| formula | symmetry | case | method | remark | result |
|---|---|---|---|---|---|
| PtSi | Pnma | free-standing 0.6 nm thick (001) film, [100] transport at 300 K, 8 atomic layers, two Si-terminated surfaces with an as-cut outer Si–Pt interlayer distance of 0.66 Å | RPBE on rescaled r²SCAN geometries | not checked against measurements | ballistic-limit G/W 3.46 G₀/nm; ballistic electrical conductance divided by cross-section area 0.445 ×10¹⁵ S/m²; ratio of ballistic conductance per cross-sectional area to that of the bulk 1.03; conductivity ratio σ/σ_bulk assuming equal, constant relaxation times 0.552 |
| Mo | Im-3m | free-standing 0.67 nm thick (110) film, 3 atomic planes, ordered array of 7.1 Cl adatoms per nm² on the upper surface, at 300 K, current flow in the [001] direction | DFT (r2SCAN) | not checked against measurements; the adsorbed atoms are so close that they probably repel and overlap | ballistic conductance per width G/W at -0.2 eV relative to the Fermi level 9.73 G₀/nm; ballistic conductance per width G/W at -0.1 eV relative to the Fermi level 9.68 G₀/nm; ballistic conductance per width G/W at +0.1 eV relative to the Fermi level 8.80 G₀/nm; ballistic conductance per width G/W at +0.2 eV relative to the Fermi level 8.88 G₀/nm |
| Ru | P6₃/mmc | free-standing 0.95 nm thick (11-20) film, at 300 K, for charge transport in the [0001] direction in a slab of 7 atomic planes | RPBE on rescaled r²SCAN geometries | not checked against measurements; functionals differ widely on its moments | ballistic conductance per width G/W at -0.2 eV relative to the Fermi level 15.8 G₀/nm; ballistic conductance per width G/W at -0.1 eV relative to the Fermi level 15.3 G₀/nm; ballistic conductance per width G/W at +0.1 eV relative to the Fermi level 13.6 G₀/nm; ballistic conductance per width G/W at +0.2 eV relative to the Fermi level 14.9 G₀/nm |
| RuAl | Pm-3m | free-standing 0.75 nm thick (100) film, 5 atomic layers, both faces Al-terminated, with 5.6 N atoms/nm² adsorbed in an ordered layer on the top face, 300 K, current along [010] | RPBE on rescaled r²SCAN geometries | not checked against measurements | ballistic conductance per width G/W at -0.2 eV relative to the Fermi level 7.82 G₀/nm; ballistic conductance per width G/W at -0.1 eV relative to the Fermi level 7.04 G₀/nm; ballistic conductance per width G/W at +0.1 eV relative to the Fermi level 6.02 G₀/nm; ballistic conductance per width G/W at +0.2 eV relative to the Fermi level 5.29 G₀/nm |
| NiAl | Pm-3m | free-standing 0.41 nm thick (111) film, 5 atomic layers, both faces Al-terminated, 300 K, current along [1-21] | DFT (r2SCAN) | not checked against measurements | ballistic-limit G/W 4.64 G₀/nm; ballistic electrical conductance divided by cross-section area 0.871 ×10¹⁵ S/m²; ratio of ballistic conductance per cross-sectional area to that of the bulk 0.832; conductivity ratio σ/σ_bulk assuming equal, constant relaxation times 0.879 |
| ZrN | Fm-3m | free-standing 0.4 nm thick (111) film, thickness 3 atomic layers, two Zr-terminated surfaces, T = 300 K, I ∥ [10-1] | RPBE on rescaled r²SCAN geometries | not checked against measurements | ballistic conductance per width G/W at -0.2 eV relative to the Fermi level 6.27 G₀/nm; ballistic conductance per width G/W at -0.1 eV relative to the Fermi level 5.58 G₀/nm; ballistic conductance per width G/W at +0.1 eV relative to the Fermi level 5.68 G₀/nm; ballistic conductance per width G/W at +0.2 eV relative to the Fermi level 6.43 G₀/nm |
| CoSi₂ | Fm-3m | free-standing 0.75 nm thick (110) film, at 300 K, for charge transport in the [001] direction in a slab of 4 atomic planes | DFT (r2SCAN) | not checked against measurements | ballistic-limit G/W 6.40 G₀/nm; ballistic electrical conductance divided by cross-section area 0.660 ×10¹⁵ S/m²; ratio of ballistic conductance per cross-sectional area to that of the bulk 0.833; conductivity ratio σ/σ_bulk assuming equal, constant relaxation times 0.455 |
| Ir | Fm-3m | free-standing 1.11 nm thick (111) film, 5 atomic planes, ordered array of 7.8 F adatoms per nm² on the upper surface, at 300 K, current flow in the [1-21] direction | RPBE on rescaled r²SCAN geometries | not checked against measurements | ballistic-limit G/W 21.3 G₀/nm; ballistic electrical conductance divided by cross-section area 1.47 ×10¹⁵ S/m²; ratio of ballistic conductance per cross-sectional area to that of the bulk 0.746; conductivity ratio σ/σ_bulk assuming equal, constant relaxation times 0.550; ballistic conductance ratio G/G_clean (same crystallographic direction) 0.852 |
| ScAl₃ | Pm-3m | free-standing 0.72 nm thick (110) film, thickness 5 atomic layers, two Al-terminated surfaces, T = 300 K, I ∥ [1-10] | RPBE on rescaled r²SCAN geometries | not checked against measurements | ballistic-limit G/W 6.20 G₀/nm; ballistic electrical conductance divided by cross-section area 0.657 ×10¹⁵ S/m²; ratio of ballistic conductance per cross-sectional area to that of the bulk 1.17; conductivity ratio σ/σ_bulk assuming equal, constant relaxation times 0.838 |
| Cu | Fm-3m | free-standing 1.24 nm thick (111) film, at 300 K, for charge transport in the [10-1] direction in a slab of 6 atomic planes | PBEsol on rescaled r²SCAN geometries | not checked against measurements | ballistic-limit G/W 19.4 G₀/nm; ballistic electrical conductance divided by cross-section area 1.22 ×10¹⁵ S/m²; ratio of ballistic conductance per cross-sectional area to that of the bulk 1.03; conductivity ratio σ/σ_bulk assuming equal, constant relaxation times 0.984 |
| CoAl | Pm-3m | free-standing 0.71 nm thick (100) film, 5 atomic layers, both faces Al-terminated, 300 K, current along [011] | DFT-PBEsol | not checked against measurements | ballistic-limit G/W 7.37 G₀/nm; ballistic electrical conductance divided by cross-section area 0.809 ×10¹⁵ S/m²; ratio of ballistic conductance per cross-sectional area to that of the bulk 1.86; conductivity ratio σ/σ_bulk assuming equal, constant relaxation times 1.70; majority-spin fraction of the ballistic conductance 75 % |
| Co | P6₃/mmc | free-standing 0.79 nm thick (0001) film, at 300 K, for charge transport in the [11-20] direction in a slab of 4 atomic planes | DFT-PBEsol | not checked against measurements; a lower magnetic state may have been missed | ballistic-limit G/W 12.6 G₀/nm; ballistic electrical conductance divided by cross-section area 1.24 ×10¹⁵ S/m²; ratio of ballistic conductance per cross-sectional area to that of the bulk 1.11; conductivity ratio σ/σ_bulk assuming equal, constant relaxation times 1.31; majority-spin fraction of the ballistic conductance 44 % |